Simulation summary

According to r2SCAN+rVV10, the band of the Si-Si stretch of SiH3 bonded to Si (one mode per cell) at the reacting site after the step Si2H6(g) → Si2H5* + H* (at neighbouring atoms of two dimers in one row (bare Si and bare Ge)) on clean 2×1-reconstructed Si(001) surface (supercell cross-section 2.4 nm²) (remark: not checked against measurements; the product may have lower forms) has an IR intensity per cell with the field normal to the surface of 0.8 km/mol.

According to r2SCAN+rVV10, the band of the Zn-O stretch of O bonded to two Ga and two Zn (mixed with the Zn-C stretch of CH2 bonded to C and Zn; one mode per cell) at the reacting site after the step O-H* + ZnEt2 → O-ZnEt* + C2H6 on amorphous InGaZnO4 with 6.9 OH/nm² (supercell cross-section 1.2 nm²) (remark: not checked against measurements; one small patch, and a learned potential made the glass; noisy force constants; the product may have lower forms) has an IR intensity per cell with the field normal to the surface of 4.1 km/mol.

According to r2SCAN+rVV10, the band of the rock of CH3 bonded to N (the highest in wavenumber of 3 such; one mode per cell) at the reacting site after the step SiMe3(NMe2) → SiMe3* + NMe2* on W(110) (clean) (supercell cross-section 1.1 nm²) (remark: not checked against measurements; the product may have lower forms) has an IR intensity per cell with the field normal to the surface of 4.1 km/mol.

According to DFT-PBEsol, the band of the rock of NH2 bonded to Si (the higher in wavenumber of 2 such; 3 modes per cell) at the reacting site after the step N-H* + HfI4 → N-HfI3* + HI on (0001) face of beta-Si3N4 carrying 6.0 NH2 sites and 6.0 NH sites per nm² (supercell cross-section 1.5 nm²) (remark: not checked against measurements; the product may have lower forms; rough, from few k-points) has an in-plane IR intensity per cell (x + y) of 340 km/mol.

According to rev-vdW-DF2, the band of the O-H stretch of OH bonded to Ta (one mode per cell) at the reacting site after the step Ta-O-H* + HfCl4 → Ta-O-HfCl3* + HCl (earlier: TaCl5 binds at O-H and loses Cl as HCl, then H2O replaces the grafted group's Cl with OH, releasing HCl (four times)) on α-cristobalite SiO2(101) with 4.9 single silanols per nm² (1.6 nm² cell) (remark: not checked against measurements; the product may have lower forms) has an IR intensity per cell with the field normal to the surface of 26 km/mol.

At the rev-vdW-DF2 level, the band of the bend of CH bonded to two C and Ru (mixed with the bend of NH bonded to C and Ru; C-C stretch of CH bonded to two C and Ru; the 4th highest in wavenumber of 7 such; 3 modes per cell) at the reacting site after the step aniline → NHPh* + H* (aniline dissociates at a bond to H) on Ru(0001) (clean) (supercell cross-section 1.0 nm²) (remark: not checked against measurements; the product may have lower forms) shows an IR intensity per cell with the field normal to the surface of 0.8 km/mol.

According to DFT-PBEsol, the band of the O-H stretch of weakly hydrogen-bonded OH bonded to two Al (the 3rd highest in wavenumber of 3 such; one mode per cell) at the reacting site after the step Ru(dmbd)(CO)3 → Ru(dmbd)(CO)2* + CO (dmbd = 2,3-dimethylbutadiene) on hydroxylated α-Al2O3(0001) with a bridging OH density of 15.3 nm⁻² (supercell cross-section 1.4 nm²) (remark: not checked against measurements; the product may have lower forms) has an IR intensity per cell with the field normal to the surface of 200 km/mol.

At the DFT-PBEsol level, the band of the bend of IrH bonded to 9 Ir and Si (one mode per cell) at the reacting site after the step SiH2Cl* → SiH2* + Cl* (earlier: SiH2Cl2 dissociates at its bond to Cl) on Ir(111) (clean) (supercell cross-section 1.0 nm²) (remark: not checked against measurements; one H had left the Si atom beforehand, which the equation doesn't show; the product may have lower forms) shows an IR intensity per cell with the field normal to the surface of 0.0 km/mol.